First-principles data

Calculations on Cu3Se2 in #155 with HSE12s yield a theoretical band gap Eg of 0.00 eV. With DFT-HSE06, we obtain for La6InSe8 in Fm-3m a theoretical band gap Eg of 0.00 eV.